First-principles data

crystal & system & method & remark & result \\
\hline
Zn$_{2}$SnO$_{4}$ (P$_{4122}$), with 25% of Sn replaced by Ta (3.1 × 10^21 cm^-3) & periodically repeated neutral dopants, lattice constants fixed at the undoped r2SCAN values, no SOC & HSE06 on r2SCAN geometries & this method missed its lab check & calculated electron-induced band gap change in the pristine host (jellium model, equal carrier density) -0.291 eV; optical band gap widening (undoped host, same electron concentration, jellium background) 1.766 eV; conductivity effective mass of the undoped host with an equal electron concentration in jellium 0.539 mₑ; bare plasma energy of the jellium-doped host at the same electron density 2.81 eV \\
F-43m GaAs host with mercury incorporated at 1.56% of the gallium lattice positions (3.4×10²⁰ cm⁻³) & periodically repeated neutral dopants, lattice constants fixed at the undoped r2SCAN values, no SOC & r2SCAN meta-GGA & the same calculation in HSE06 missed its lab check & calculated ΔE$_{g}$ (undoped host, same hole density, jellium background) 0.003 eV; optical gap widening in a charged cell of the undoped host with as many holes and a uniform negative background 0.287 eV; conductivity effective mass of the undoped host with an equal hole concentration in jellium 0.397 mₑ; unscreened plasma energy of the pristine host with as many holes and a uniform compensating background charge 1.09 eV \\
heavily cadmium-doped InAlP$_{2}$ (P-4m2) with 12.5% aluminum-site substitution (1.4×10²¹ cm⁻³) & chemically ordered alloy, periodic neutral impurities, r2SCAN lattice of the undoped host, spin-orbit coupling neglected & r2SCAN meta-GGA & the same calculation in HSE06 missed its lab check & calculated ΔE$_{g}$ (undoped host, same hole density, jellium background) 0.054 eV; conductivity effective mass of the undoped host with an equal hole concentration in jellium 0.702 mₑ; unscreened plasma energy of the pristine host with as many holes and a uniform compensating background charge 1.63 eV \\
bromine-doped 2H-WSe$_{2}$ (P63/mmc) at a doping level of 3.2×10²⁰ atoms/cm³ (1% Se-site substitution) & layered bulk, periodic dopants (q = 0), undoped r2SCAN+rVV10 cell, w/o SOC & r2SCAN on r2SCAN+rVV10 geometries & the same calculation in HSE06 missed its lab check & calculated electron-induced band gap change in the pristine host (jellium model, equal carrier density) -0.001 eV; conductivity effective mass of the undoped host with an equal electron concentration in jellium 0.544 mₑ; bare plasma energy of the jellium-doped host at the same electron density 0.904 eV \\